When RbLaZrO4 (P-421m) is calculated with DFT (r2SCAN), the volume is 16.6 Å³/atom.
We ran DFT-PBEsol on Ti2Nb3S4 (C2/m) and found that its volume is 16.4 Å³/atom.
When MgCdBe2S4 (P2221) is calculated with DFT (r2SCAN), the volume is 18.6 Å³/atom.
When Ni1 O16 Ti7 (P2/c, monoclinic) is calculated with DFT (r2SCAN), the volume is 11.2 Å³/atom.
When Al1 O6 Y3 (Cmc2₁, orthorhombic) is calculated with r2SCAN+rVV10, the volume is 12.9 Å³/atom.
We ran r2SCAN+rVV10 on ordered Mg₀.₅Hg₀.₅Se (R-3m, rhombohedral) and found that its volume is 27.6 Å³/atom.
When Li11 O16 P4 (P2₁/m, monoclinic) is calculated with DFT (r2SCAN), the volume is 10.2 Å³/atom.
When Ce1 La1 N5 P1 Sc1 (Fmmm, orthorhombic) is calculated with DFT (r2SCAN), the volume is 12.4 Å³/atom.
We ran r2SCAN+rVV10 on Al1 Cu1 P4 (P4₂/n, tetragonal) and found that its volume is 18.8 Å³/atom.
When As1 Cs1 P2 Th2 (P-3m1, trigonal) is calculated with r2SCAN+rVV10, the volume is 31.3 Å³/atom.
When Ba10LaMoSn4P12 (P1) is calculated with r2SCAN+rVV10, the volume is 31.0 Å³/atom.
When Bi1 Ir4 O14 Pb3 (C2/m, monoclinic) is calculated with DFT (r2SCAN), the volume is 12.6 Å³/atom.